formula	symmetry	theory	result
Sc6Pd5Sb	Cmmm	r²SCAN	minimum Sc–Pd interatomic distance 2.79 Å; minimum Sc–Sb interatomic distance 2.94 Å
K5Ni3N3	P-62m	r²SCAN	minimum Ni–N interatomic distance 1.72 Å; minimum K–N interatomic distance 2.85 Å
RbAmSe2	R-3m	r2SCAN+rVV10	minimum Am–Se interatomic distance 2.94 Å; minimum Rb–Se interatomic distance 3.44 Å
K2MoS4 (dipotassium tetrathiomolybdate)	Pnma	r2SCAN+rVV10	minimum Mo–S interatomic distance 2.18 Å; minimum K–S interatomic distance 3.11 Å